First-principles data

- BaNiO3 in P63mc: r2SCAN (remark: doubtful) theoretical VBM–CBM gap 1.66 eV
- In6NP4As in R3, #146, +2% biaxial strain in the (0001) plane, other dimensions held: HSE06 theoretical VBM–CBM gap 0.33 eV
- Ba2Y2LiAg3 in I4mm, #107, -1.5% uniaxial strain along [001]: HSE06 theoretical VBM–CBM gap 0.00 eV
- Nb2TiSnS8 in P-1, #2: HISS theoretical VBM–CBM gap 0.00 eV
- Ba2Zn4Al2SiGe in Amm2, #38, -2.25% uniaxial strain along [001], other dimensions held: PBEsol theoretical VBM–CBM gap 0.00 eV
- InB3N3P in R3m, #160: PBEsol theoretical VBM–CBM gap 0.26 eV
- BaMg2Sb2 in I4/mmm, #139: sX-LDA theoretical VBM–CBM gap 0.59 eV
- In3TeIS in P3m1, #156, on the lattice of In3TeSeS: r2SCAN theoretical VBM–CBM gap 0.00 eV
- GeSi3 in R-3, #148: vdW-DF-C09 theoretical VBM–CBM gap 0.00 eV
- ZnCd3SSe2Te in Amm2, #38: HSE06 theoretical VBM–CBM gap 0.87 eV
- Al4P3Sb in Amm2: HSE06 theoretical VBM–CBM gap 0.98 eV
- Ge7Si in Cm, #8: PBEsol theoretical VBM–CBM gap 0.19 eV